Compound & Space group & Method & Remark & Result \\
\hline
B$_{2}$SeS & P6$_{3}$mc, #186 & r2SCAN meta-GGA & - & hole mass in the heaviest direction 2.17 mₑ; density-of-states mass of the holes 1.27 mₑ; holes' distance to the next band at their edge 0.76 eV; holes' least distance to the next band, among the states near their edge 0.66 eV; limited density-of-states mass of the electrons 3.31 mₑ \\
TlAlO$_{2}$ & R-3c, #167 & r2SCAN meta-GGA & - & hole mass in the heaviest direction 1.51 mₑ; holes' distance to the next band at their edge 0.72 eV; electrons' least distance to the next band, among the states near their edge 0.00 eV; holes' least distance to the next band, among the states near their edge 0.59 eV \\
Si7AsH7 & P1 & r²SCAN+rVV10 & - & hole mass in the heaviest direction 3.81 mₑ; holes' distance to the next band at their edge 0.66 eV; electrons' least distance to the next band, among the states near their edge 0.31 eV; holes' least distance to the next band, among the states near their edge 0.56 eV; distance from the electrons' edge to the other spin's 0.00 eV; distance from the holes' edge to the other spin's 0.00 eV \\
Ge2Te3Br4 & P-3m1 & r2SCAN meta-GGA & or more & hole mass in the heaviest direction 50 mₑ \\
LuI$_{2}$Br & C2/m, #12 & r²SCAN+rVV10 & - & hole mass in the heaviest direction 1.86 mₑ; holes' distance to the next band at their edge 0.67 eV; electrons' least distance to the next band, among the states near their edge 0.04 eV; holes' least distance to the next band, among the states near their edge 0.38 eV; mean mass of the heavier carrier 1.05 mₑ; ratio of the heavier carrier's mean mass to the lighter one's 1.03 \\
TlAgS & Pnma, #62 & r²SCAN+rVV10 & - & hole mass in the heaviest direction 1.08 mₑ; holes' distance to the next band at their edge 0.10 eV; electrons' least distance to the next band, among the states near their edge 0.34 eV; holes' least distance to the next band, among the states near their edge 0.02 eV; mean mass of the heavier carrier 0.79 mₑ \\
CaAs2O6 & P-31m & r2SCAN meta-GGA & - & hole mass in the heaviest direction 8.32 mₑ; holes' distance to the next band at their edge 0.21 eV; electrons' least distance to the next band, among the states near their edge 1.64 eV; holes' least distance to the next band, among the states near their edge 0.01 eV; distance from the electrons' edge to the other spin's 0.00 eV; distance from the holes' edge to the other spin's 0.00 eV \\
PdGeS$_{3}$ & C2/m, #12 & r²SCAN+rVV10 & - & hole mass in the heaviest direction 1.59 mₑ; holes' distance to the next band at their edge 0.22 eV; electrons' least distance to the next band, among the states near their edge 0.19 eV; holes' least distance to the next band, among the states near their edge 0.11 eV; distance from the electrons' edge to the other spin's 0.00 eV; distance from the holes' edge to the other spin's 0.00 eV \\
Sr$_{2}$YH$_{7}$ & Immm, #71 & r2SCAN meta-GGA & - & hole mass in the heaviest direction 0.36 mₑ; density-of-states mass of the holes 0.30 mₑ; holes' distance to the next band at their edge 2.03 eV; holes' least distance to the next band, among the states near their edge 1.86 eV \\
TlIn(BO$_{3}$)$_{2}$ & R-3, #148 & r2SCAN meta-GGA & - & hole mass in the heaviest direction 3.16 mₑ; holes' distance to the next band at their edge 0.66 eV; least vertical distance from the electrons' band to the next, near its edge 3.87 eV; holes' least distance to the next band, among the states near their edge 0.32 eV \\
Tl$_{2}$SeO$_{3}$ & P321, #150 & r²SCAN+rVV10 & - & hole mass in the heaviest direction 1.80 mₑ; holes' distance to the next band at their edge 0.60 eV; electrons' least distance to the next band, among the states near their edge 0.32 eV; holes' least distance to the next band, among the states near their edge 0.53 eV; mean mass of the heavier carrier 0.91 mₑ; ratio of the heavier carrier's mean mass to the lighter one's 1.17 \\
RbFeS2 & C2/c & r²SCAN+rVV10 & - & hole mass in the heaviest direction 5.46 mₑ; holes' distance to the next band at their edge 0.31 eV; electrons' least distance to the next band, among the states near their edge 0.05 eV; holes' least distance to the next band, among the states near their edge 0.20 eV \\